First-principles data

GGA-PBEsol gives a substitutional zinc impurity at the silver site in SrAgAl₆ (P4/mmm) (1 out of 4) a density of states within about 0.4 eV of the Fermi level of 0.273 states/eV per atom.
MS1 gives CuAgPbTe3 (P1) a density of states within about 0.4 eV of the Fermi level of 0.473 states/eV per atom.
WC predicts that a substitutional manganese impurity at the nickel site in WNiAl₂ (Fm3̄m) (25% Mn-doped) has a density of states within about 0.4 eV of the Fermi level of 0.774 states/eV per atom, a spin polarisation near the Fermi level of -5.73 % and a largest spin moment on one atom of 3.075 μB.
r2SCAN meta-GGA gives a neutral Pd vacancy (next to 2 Fe and 10 Pd) in FePd7 (I4/mmm) (32-atom cell) a density of states within about 0.4 eV of the Fermi level of 0.877 states/eV per atom, a spin polarisation near the Fermi level of -30.27 %, a net spin moment of the cell of 22.9 μB and a largest spin moment on one atom of 3.614 μB.